Simulation summary

## PaCa₂Cs₃Se₆ (C2/m, #12)
r2SCAN+rVV10 results
volume per atom: 32.8 Å3/atom

## Pd₂Ca₃Ba₂ (C2/m, #12)
r²SCAN results
volume per atom: 35.2 Å3/atom

## GaCu₄Pd₅ (P4/mmm, #123)
r²SCAN results
4d orbital population per Pd atom (occupied states): 9.4
centre of gravity of the occupied Pd 4d states with respect to the Fermi energy: -2.91 eV
3d orbital population per Cu atom (occupied states): 9.8
centre of gravity of the occupied Cu 3d states with respect to the Fermi energy: -2.08 eV
4s orbital population per Ga atom (occupied states): 1.0
centre of gravity of the occupied Ga 4s states with respect to the Fermi energy: -7.74 eV

## HgRb₂Te (Fm-3m, #225)
r2SCAN+rVV10 results
bulk modulus K: 17 GPa

## Zr5H8 (I4/m)
r²SCAN results
reflectance (λ = 450 nm): 45 %
reflectance (λ = 550 nm): 49 %
reflectance (λ = 633 nm): 51 %
reflectance (λ = 650 nm): 51 %

## MgAg2Zn3 (C2/m)
r²SCAN results
volume per atom: 15.9 Å3/atom

## Na3Y2RhO6 (C2/m)
r²SCAN results
volume per atom: 12.7 Å3/atom

## Ac5Ta2O12 (C2/m)
HSE06 results
magnitude of the largest Ta magnetic moment within atomic spheres: 0.17 Bohr magnetons